Computed values

- monoclinic LaAcAg2As4 (Cm): r²SCAN crystal density 7.72 g/cm3, decomposition energy (negative if stable) 14 meV atom⁻¹, cohesive energy (E_coh) 4.01 eV per atom, density of states at the Fermi level 0.13 per eV per atom
- tetragonal Li8GdAg (P4/mmm): r²SCAN E_f -0.02 eV per atom
- monoclinic Mn3O2F2 (C2/m): r²SCAN crystal density 4.34 g/cm3, decomposition energy (negative if stable) 128 meV atom⁻¹, cohesive energy (E_coh) 4.65 eV per atom
- tetragonal Na2FeCl4 (I4_1/amd): r2SCAN+U computed minimum direct energy gap 3.11 eV